Computed values

At the PBEsol on r2SCAN geometries level, Sb on Al's site in TiAl3 in I4/mmm (the lowest of the inequivalent sites, rich limits set by the pure elements or spontaneous vacancies, ignoring other compounds) (remark: not checked against measurements) shows a heat of solution of bulk antimony at the Ti-rich limit of -0.43 eV and a heat of solution of bulk antimony at the Al-rich limit of 0.11 eV. At the r2SCAN on HSE06 geometries level, a F_O-Sr_La pair in hexagonal La2O3 in P-3m1, trigonal (charge +1, spin 1/2, on the O site with 6 La at a mean 2.73 Å, about C1 symmetry, nucleus: Sr with 6 O at 2.38 to 2.83 Å and 1 F at 2.82 Å, part of the defect, 2.83 Å from the atom with the most spin) (remark: a lower, rearranged state exists) shows a ⁸⁷Sr QCC (eQV_zz/h) of 54.9 MHz and a Voronoi atomic spin population ρ of -0.002 electrons. At the r²SCAN level, a Va_Zn-H_i pair in zincite (ZnO) (spin magnetic moments of 1 and 0 μB in charge states 0 and -1, respectively) (remark: depends on the cell's size; such values missed their lab check) shows an emission linewidth at 0 K for electron capture by the 0 charge state of 0.30 eV. At the PBEsol on HSE06 geometries level, a Cd_Ga-Va_N pair in α-GaN (charge +1, spin 1/2, about Cs symmetry, nucleus: Ga with 4 N at 1.93 to 1.99 Å, 5.16 Å from the atom with the most spin) (remark: this charge is never the stable one) shows a ⁶⁹Ga quadrupole coupling constant of 13.5 MHz and a Voronoi atomic spin population ρ of 0.004 electrons. At the HSE06 ΔSCF on r2SCAN+rVV10 geometries level, a C atom (bonded to 2 H and C, and to Si of the surface) of intact adsorbed GaEt3 on bare (0001) β-Si3N4 (adsorbed at an areal density of 0.67/nm²) (remark: not checked against measurements; the surface is metastable, as it has a lower form; partly dissociated, with a bond stretched by over 18%; at best metastable, as a reacted form is lower) shows a core-level binding-energy shift of C 1s with respect to C bonded to 2 H, C and Ga in GaEt3 vapor of 0.61 eV. At the optB88-vdW//rev-vdW-DF2 level, Al(C2H5)2(dmap) adsorbed on Al/Cu-terminated η2-CuAl(001) (axes b < c < a) (dmap: 1-dimethylamino-2-propoxide) (remark: the same calculation in rev-vdW-DF2 missed its lab check on binding energies) shows a ΔG_ads (harmonic approximation, 200 °C, 10 Pa) of -0.72 eV, a ΔG_ads (harmonic approximation, 300 °C, 10 Pa) of -0.41 eV and a ΔG_ads (harmonic approximation, 400 °C, 10 Pa) of -0.11 eV. At the binary-encounter-Bethe (BEB) theory on G0W0 levels//ωB97X-D3(BJ) level, gaseous VOBr3 (name: tribromooxovanadium) (remark: not checked against measurements) shows a total electron-impact ionization cross section at 100 eV of 16.2 Å², a total electron-impact ionization cross section at 200 eV of 12.7 Å², a total electron-impact ionization cross section at 500 eV of 7.38 Å² and a total electron-impact ionization cross section at 1000 eV of 4.46 Å². At the RPBE//rev-vdW-DF2 level, the reaction HCOOH* → COOH* + H* on Ir(211) precovered with 1.6 hfac per nm² (1.82 nm² cell, hfac: hexafluoroacetylacetonate) (remark: the barrier may be too high, as the path starts above the reactants' lowest state; the path may rise further; only an estimate, as no saddle converged) shows an activation energy (Ea) relative to the adsorbed reactant state of 0.68 eV and an activation energy of the reverse reaction from the separately adsorbed products of 1.48 eV. At the harmonic transition-state theory on rev-vdW-DF2 level, the reaction Ru(cyclo[CCHCHCHCH])(CH3)(CO)2* → Ru(CH3)(CO)2* + cyclo[CCHCHCHCH]* on Ru(0001) (remark: this method missed its lab check on barriers; a ligand is bound by another atom than usual; an adsorbate's ring lies on the surface, and has nearly left its metal) shows a log10 of the rate constant of the forward reaction in s⁻¹ at 200 °C of 2.8, a log10 of the rate constant of the forward reaction in s⁻¹ at 300 °C of 4.5 and a log10 of the rate constant of the forward reaction in s⁻¹ at 400 °C of 5.8. According to harmonic transition-state theory on rev-vdW-DF2, the reaction NH3(a) + Br(a) → NH2(a) + HBr(a) on Sc/Si-terminated (010) ScSi (axis setting c < a < b) (remark: this method missed its lab check on barriers; a lower minimum lies just before the saddle) has a log₁₀(k1/s⁻¹), forward step, per site with θ = 1 for each adsorbed reactant, T = 200 °C of -12.8, a log₁₀(k1/s⁻¹), forward step, per site with θ = 1 for each adsorbed reactant, T = 300 °C of -8.5 and a log₁₀(k1/s⁻¹), forward step, per site with θ = 1 for each adsorbed reactant, T = 400 °C of -5.4. According to r²SCAN, an In atom (bonded to 6 O; 3.28 Å from the defect) at an O vacancy holding two H (charge +2; as one H on metal and a hydroxyl; the missing O was bonded to 4 In; nearest metals In at 2.1 Å, In at 2.1 Å, In at 2.4 Å, In at 2.6 Å and In at 3.5 Å) in glassy In2O3 (remark: not checked against measurements; a learned potential made the glass; without the cell's charged background, about 0.2 eV higher per unit of positive charge; with the core hole its sign may differ) has an initial-state In 1s core-level shift (CLS) from the mean In binding energy in the defect-free film of -0.21 eV and an In 1s binding energy shift without final-state effects, relative to the same atom in the absence of the defect of 0.04 eV. According to HSE06 on r2SCAN geometries, an In atom (bonded to 6 O; 2.82 Å from the defect) at an O vacancy with one H 2.3 Å away (charge -1; as H on metal; the missing O was bonded to 4 In; the metals nearest to the vacant site are Ga at 1.6 Å, In at 2.2 Å, In at 2.3 Å, In at 2.6 Å and In at 3.7 Å) in amorphous In-Ga oxide (In:Ga = 3:1) (remark: such values missed their lab check, which had only other elements; a learned potential made the glass; it may ionize in a larger cell; metals trap two of the electrons, and in HSE06 such forms are almost never as stable as charge +1) has a ¹¹⁵In NMR quadrupolar coupling parameter C_Q of 138 MHz. According to HSE, Ba_Mg in MgZn3Se4 in P-43m, cubic (alloy with an ordered atomic arrangement) (remark: this charge state isn't settled) has a shortest Ba–Se bond length, q = +1 of 2.94 Å, an off-center displacement of Ba (charge state +1) of 0.66 Å, a shortest Ba–Se bond length, q = 0 of 2.97 Å and an off-center displacement of Ba (charge state 0) of 0.10 Å. At the r2SCAN on r2SCAN+rVV10 geometries level, a freestanding (10-10)-oriented α-Al2O3 (corundum structure, R-3c) film 12 cation layers thick (orientation given for a 4.8 × 4.8 × 13.0 Å bulk cell, 2 × 2 nitrogen atoms replacing 2 × 3 oxygen atoms per 62 Å² cell on each face) (remark: not checked against measurements) shows a surface formation energy (mean of both faces, relative to the crystal and free NH3 and H2O at 0 K) of 5.61 J m⁻², an energy with respect to corundum-structured α (R-3c) bulk and isolated gas-phase NH3 and H2O at 0 K of 898.5 meV per cation, an E_sub per 2 N replacing 3 O (bare film reference, NH3 source, H2O by-product, negative if favorable) of 6.170 eV and an absolute difference in E_vac between the top and bottom surfaces of 0.00 eV. At the r2SCAN with semicore states level, an O atom (bonded to 4 In at 2.18 to 2.26 Å) in amorphous 10:1:1 indium-gallium-zinc oxide (defect-free quenched configuration #5) (remark: such values missed their lab check; a learned potential made the glass) shows a ¹⁷O NMR quadrupolar coupling parameter C_Q of 2.94 MHz. According to PBEsol on HSE06 geometries, F on O's site next to Ga on Sn's site in rutile SnO2 in P42/mnm (charge +1, spin 1/2, about Cs symmetry, nucleus: Sn with 6 O at 2.02 to 2.21 Å, 2.21 Å from the atom with the most spin) (remark: the isotropic part lacks core polarization) has a Fermi contact term of the ¹¹⁹Sn hyperfine interaction of 143 MHz and an axial component b of the tin-119 hyperfine tensor (A∥ = A_iso + 2b) of 4.11 MHz.